Crystal & Symmetry & Case & Theory & Result \\
\hline
Li3Cr2VO6 & #12 & - & r2SCAN+U & ρ_calc 4.26 g/cc; energy relative to competing phases 6 meV per atom \\
TlIn2GaTe4 & #23 & - & r2SCAN+rVV10 & ρ_calc 6.71 g/cc; energy relative to competing phases 46 meV per atom; cohesive energy Ec 2.99 eV per atom \\
Ce3Os & #62 & - & DFT (r2SCAN) & ρ_calc 8.97 g/cc; energy relative to competing phases 17 meV per atom; cohesive energy Ec 5.15 eV per atom; DOS at EF 1.74 per eV per atom \\
Mn2CuAl3 & #65 & - & DFT (r2SCAN) & ρ_calc 5.22 g/cc; energy relative to competing phases 9 meV per atom; cohesive energy Ec 3.81 eV per atom; DOS at EF 0.30 per eV per atom \\
Hf2Ti3C4 & #12 & - & DFT (r2SCAN) & ρ_calc 8.17 g/cc; energy relative to competing phases 23 meV per atom; cohesive energy Ec 7.33 eV per atom; DOS at EF 0.33 per eV per atom \\
Ca2SnGeN4 & #121 & - & DFT (r2SCAN) & ρ_calc 4.51 g/cc; energy relative to competing phases 214 meV per atom; cohesive energy Ec 4.30 eV per atom \\
ZrNbTc & #129 & - & DFT (r2SCAN) & ρ_calc 8.69 g/cc; energy relative to competing phases 14 meV per atom; DOS at EF 0.80 per eV per atom \\
CuAuSiO3 & #9 & without spin polarization & DFT (r2SCAN) & ρ_calc 6.97 g/cc; cohesive energy Ec 4.87 eV per atom \\
CaZrTi2O7 & #2 & - & DFT (r2SCAN) & ρ_calc 4.44 g/cc; energy relative to competing phases -6 meV per atom; cohesive energy Ec 6.87 eV per atom \\
SrPdAs & #194 & - & DFT (r2SCAN) & ρ_calc 6.28 g/cc; energy relative to competing phases -47 meV per atom; cohesive energy Ec 4.00 eV per atom; DOS at EF 0.60 per eV per atom \\
CuAsO3 & #148 & - & DFT (r2SCAN) & ρ_calc 5.88 g/cc; energy relative to competing phases 141 meV per atom; cohesive energy Ec 4.01 eV per atom \\
Rb3Ag3P2 & #166 & - & r2SCAN+rVV10 & ρ_calc 4.78 g/cc; energy relative to competing phases -39 meV per atom; cohesive energy Ec 2.77 eV per atom \\